CH3OH* on Al/Cu-terminated θ-CuAl2(101) by r²SCAN+rVV10//rev-vdW-DF2 (remark: the same calculation in rev-vdW-DF2 missed its lab check) → Ead (negative = bound) -0.84 eV, formation energy taking CH4(g), H2O(g) and H2(g) as reference states 0.44 eV
HfSiO4 (I41/amd), B on Si's site next to Y on Hf's site, charge 0, Cs symmetry, local vibrational mode: the 3rd highest of 3, in a phonon gap by DFT (r2SCAN) (remark: its lab check passed, but had no case like this) → change in harmonic wavenumber when the defect's boron-11 atom is replaced by boron-10 7.9 cm^-1
Ni(iPr-dad)2 adsorbed on Ni/Si-terminated NiSi(111) precovered with 3.9 CH3 per nm², 1.54 nm² cell, iPr-dad: 1,4-diisopropyl-1,4-diazabutadiene by r²SCAN+rVV10//rev-vdW-DF2 (remark: the same calculation in rev-vdW-DF2 missed its lab check on clean surfaces) → Ead (negative = bound) -0.94 eV
the aqueous oxidation of the In-As bond of In(OH)2(H2O)-AsH2 (a cluster model of InAs) by H2O2, 1 further explicit water, etchant at 1 mol/L, multistep oxidation by r²SCAN-D4/SMD//B3LYP-D4 (remark: this method missed its lab check; includes the metal's uptake of water; the metal may hold too few waters) → G(product complex) − G(separated reactants) at 25 °C -265.7 kJ/mol
bare tetragonal SrTiO3(001), TiO2-ended, ordered monolayer of the sulfonic acid C8H18O3S (R-SO3H → RSO3* + H*, R = octyl, H* on a surface anion), areal density 3.3 nm⁻², 1-molecule supercell by r²SCAN+rVV10 on rev-vdW-DF2 geometries (remark: this kind of calculation missed its lab check; such changes were mostly too negative) → ΔWF upon coating (vacuum-level offset, band bending not included) -1.09 eV
reaction RhCp(CO)2* → Rh(cyclo[CCHCHCHCH])(CO)2* + H* on Rh(211) precovered with 7.9 O per nm², simulation cell of 1.78 nm² in the surface plane by harmonic transition-state theory on r²SCAN+rVV10//rev-vdW-DF2 (remark: the same calculation in rev-vdW-DF2 missed its lab check on clean surfaces' barriers; the layer rearranges into a higher form than its reference, and a lower one may exist; an adsorbate's ring lies on the surface, and has nearly left its metal; the slab's lower magnetic state isn't used; may be too fast, as any rise to the separated fragments isn't counted) → log10 of the rate constant of the forward reaction in s⁻¹ at 200 °C 4.3, log10 of the rate constant of the forward reaction in s⁻¹ at 300 °C 5.9, log10 of the rate constant of the forward reaction in s⁻¹ at 400 °C 7.0
polar orthorhombic (Pca21) HfO2 with La on 6.25% of the cation sites and compensating vacancies on 1.56% of the O sites, (111) film at +3% biaxial strain, one quasi-random Hf30La2O63 cell, uniform polarization reversal through the tetragonal structure by DFT-PBEsol (remark: not checked against measurements; the tetragonal structure is no minimum here, so the path may pass by others) → energy difference between the reversed and initial states at fixed dopant positions 29.9 meV per formula unit, Ps = ΔP/2 along the c axis 37.0 μC/cm²
2H-tungsten diselenide (P63/mmc), oxygen–phosphorus defect pair (O(Se)–P(Se)), C_3v-symmetric center with charge -1, 2H host at measured lattice parameters by DFT-PBEsol → average O–W bond length over 3 bonds to the defect O 2.068 Å, average P–W bond length over 3 bonds to the defect P 2.444 Å
tantalum (Ta) (Im-3m), P–vacancy complex, equilibrium vacancies, 1 bar P2, compound formation excluded by DFT (r2SCAN) (remark: not checked against measurements; beyond the dilute limit, so only a formal value) → log10 of the phosphorus solubility (atoms per host atom) at 100 °C 16.9, log10 of the phosphorus solubility (atoms per host atom) at 400 °C 7.7, log10 of the phosphorus solubility (atoms per host atom) at 800 °C 3.6
amorphous ternary oxide containing gallium and zinc in a mole ratio of 2 to 1, Zn atom (bonded to 4 O at 1.90 to 2.16 Å), pristine, quenched model 7 by LAK on r²SCAN geometries (remark: such values missed their lab check; a learned potential made the glass) → QCC C_Q for Zn-67 28.5 MHz
fourth intermediate in the aqueous cleavage of the Si-N bond of SiF3-NHCH3 (a cluster model of SiCN) by H3PO4, 3 further explicit waters, etchant at 1 mol/L, associative path; at this point: adduct by B3LYP-D4/C-PCM → length of the Si–N bond to the leaving group 1.948 Å
thermal ALD of Ir on Ir(211) from Ir(C2H4)2(acac), then HCOOH, doses: 10 Pa for 2 s then 100 Pa for 10 s, with 5 s purges, acac: acetylacetonate by a mean-field microkinetic model on r²SCAN+rVV10//rev-vdW-DF2 (worse than guessing on published processes) (remark: this model missed its lab check; every site acts as a step edge in the model; the model has no sink for the precursor's carbon, so any that stays limits growth; self-limited growth) → net number of Ir atoms deposited per unit area per cycle at 400 °C 2.4 atoms/nm²
reaction Hf(N(CH3)2)3* → Hf(N(CH3)2)2* + N(CH3)2* on Si-terminated HfSi(210) (axes b < c < a) by r²SCAN+rVV10//rev-vdW-DF2 (remark: this method puts whole depositions too far uphill) → energy change of the surface reaction, each species adsorbed on its own 0.99 eV
bare MgO (100) substrate, B atom (in B2H6; bonded to 3 H, and to O and 2 Mg of the surface) of reacted B2H6 (rearranged), surface coverage 0.71 nm⁻² by PBEsol ΔSCF on r²SCAN+rVV10 geometries (remark: its lab check passed, but had no case like this; other products may be lower) → B 1s core ionization energy (relative to the vacuum level of the surface with no adsorbate, calibrated using one experimental peak) 195.11 eV
SiO2 on Si0.75Ge0.25(110) strained to Si, Si dangling bond (backed by three Si, a centre of the Pb family) with added OH near the interface, 0.8 Å into the Si0.75Ge0.25 from interface 2 by DFT (r2SCAN) (remark: one site in one model; shallow levels aren't counted; a lower structure may be missing) → thermodynamically stable charge state for all Fermi levels in the Si0.75Ge0.25 gap 0.00 e
adsorbate-free Ag(111) surface, ordered monolayer of the alcohol C12H26O (R-OH → RO* + ½ H2, R = dodecyl), areal density 3.97 nm⁻², 2-molecule supercell by rev-vdW-DF2 (remark: this kind of calculation missed its lab check; such tilts were far too large) → average angle between the molecular tails and the surface normal 45 degrees